Computed values

formula, symmetry, case, functional, result
cubic Pd₃Sn₂S₂, No. 199, "Te on the S site, 1 in 8", BEEF-vdW, density of states within about 0.4 eV of the Fermi level 0.361 states/eV per atom
cubic CrIr₇, No. 225, "Co on the Cr site, 1 in 4", HSE06, density of states within about 0.4 eV of the Fermi level 0.587 states/eV per atom; spin polarisation near the Fermi level 13.45 %; largest spin moment on one atom 2.892 μB
tetragonal NbRh₂Al, No. 123, -, TASK, density of states within about 0.4 eV of the Fermi level 0.489 states/eV per atom
monoclinic Cr₃N₂, No. 12, "C on the N site (site 2 of 3), 1 in 18", MS0, density of states within about 0.4 eV of the Fermi level 0.722 states/eV per atom